r2SCAN predicts that NiRuGaAl (space group Pmmm) has a formation energy of -0.59 eV per atom.